First-principles data

GaYN₂ (R3̄m)
functional: PET-MAD-S 1.6 (machine-learned potential)
elastic tensor component C44: 70.80 GPa
polycrystalline Poisson's ratio ν (Hill average): 0.353
polycrystalline longitudinal sound velocity: 6.381 km/s
transverse sound velocity v_t of the polycrystalline aggregate: 3.042 km/s
Debye temperature from elastic wave velocities: 445.9 K

wurtzite AlP (P63mc)
functional: MACE-MPA-0 (machine-learned potential)
elastic tensor component C44: 36.48 GPa

Sn₃Hf₃N₈ (P6̄)
functional: PET-OMAD-S (machine-learned potential)
elastic tensor component C44: 16.07 GPa

Co₃Mn (P6̄m2)
functional: MACE-MPA-0 (machine-learned potential)
elastic tensor component C44: 77.66 GPa
polycrystalline Poisson's ratio ν (Hill average): 0.287
polycrystalline longitudinal sound velocity: 5.842 km/s
transverse sound velocity v_t of the polycrystalline aggregate: 3.193 km/s
Debye temperature from elastic wave velocities: 480.8 K